First-principles data

a free-standing HfO2 slab (parent phase: polar orthorhombic Pca21, orientation: (100), cation layers: 6) (c as the polar axis, adsorbate-free 1×2 supercell of area 51 Å² containing 2 Y_Hf and 1 V_O, dopants in the second cation layer from the surface) was studied in r²SCAN+rVV10 (remark: this method missed its lab check; the doped film is only metastable with the dopants in the middle), where its segregation energy of Y dopants from mid-film sites (negative if energetically favourable) equals -0.208 eV per Y.
Within PBEsol on r²SCAN+rVV10 geometries, a substrate-free Hf0.5Zr0.5O2 film 6 cation layers thick, cut parallel to the (101) plane of the tetragonal P42/nmc crystal (indexed on a 3.6 × 3.6 × 5.2 Å cell, Hf and Zr in alternate planes, bare, doped with 2 Y for Hf and 1 O vacancy per 45 Å² cell, dopants in the second cation layer) (remark: the same calculation in r2SCAN+rVV10 missed its lab check; the doped film is only metastable with the dopants in the middle) is found to have a segregation energy of Y dopants from mid-film sites (negative if energetically favourable) of -0.478 eV per Y.
Within r²SCAN+rVV10, an m-ZrO2 (-111) slab in vacuum (P21/c, 6 cation layers) (bare, defects per 44 Å²: 2 Y on Zr and 1 V_O, dopant position: cation layer 2 (surface = 1)) (remark: this method missed its lab check) is found to have a segregation energy of Y dopants from mid-film sites (negative if energetically favourable) of -0.295 eV per Y.